DFT results

Calculations on a ZrSe2/phosphorene van der Waals heterostructure with r2SCAN+rVV10 yield a binding energy of 16.7 meV/Å², a spacing of 3.43 Å and an interface dipole of 0.0865 eV.